Calculated properties

compound & symmetry & functional & C$_{11}$ [GPa] & C$_{12}$ [GPa] & C$_{13}$ [GPa] & C$_{22}$ [GPa] & C$_{23}$ [GPa] & C$_{33}$ [GPa] \\
\hline
BiCo$_2$F$_9$ & #5 & r2SCAN+U & 38.0 & -1.0 & 22.7 & 41.7 & 20.4 & 94.8 \\